{"compound": "monoclinic ZrO2", "space_group": "P21/c", "system": "Ag on Zr's site, charge +2, spin 1/2, about C1 symmetry, nucleus: Zr with 7 O at 2.03 to 2.28 Å, 2.17 Å from the atom with the most spin", "method": "DD-PBE0 on HSE06 geometries", "remark": "a lower, rearranged state exists; the isotropic part is numerically unsure by about 3 MHz; the isotropic part lacks core polarization", "isotropic component of the ⁹¹Zr hyperfine tensor [MHz]": 11.1}
{"compound": "ZrHfO4", "space_group": "Pc, no. 7", "system": "defect pair of a W-on-Hf substitution and H at an interstitial site, polar orthorhombic phase, Hf and Zr in alternate (001) planes, charge 0, spin 1/2, about C1 symmetry, nucleus: Zr with 7 O at 2.04 to 2.26 Å, 3.49 Å from the atom with the most spin", "method": "DD-PBE0 on HSE06 geometries", "remark": "hardly checked against measurements for such a metal; the isotropic part is numerically unsure by about 3 MHz; the isotropic part lacks core polarization", "isotropic component of the ⁹¹Zr hyperfine tensor [MHz]": -9.46}